Calculated properties

formula; space group; theory; volume per atom [Å³/atom]
C12H9BBr6MoN4O2; P-1; r2SCAN+rVV10; 14.6
C9H11Cl3N2O5; P-1; r2SCAN+rVV10; 10.7
Na8OI3Br3; R-3m; r2SCAN+rVV10; 29.2
Ac2FeNpO8; P-1; r2SCAN+U; 15.2